Simulation summary

compound, case, method, remark, "uncorrected ΔE_red (stoichiometric → reduced interface, vs. O2 at 0 K) [eV per O removed]"
"RuAl/Hf0.5Zr0.5O2/RuAl capacitor (polar Pca2_1 (001) film, (110) electrodes, short-circuited)", "8 cation planes thick, ordered alloy, CsCl-type RuAl strained to fit the film, abrupt single-domain model, polarization counted from cubic fluorite, with 1 O removed for each outermost cation at its top interface, polarized toward the top interface", LDA on r²SCAN+rVV10 geometries, not checked against measurements; includes any change in the interface's reconstruction, 4.41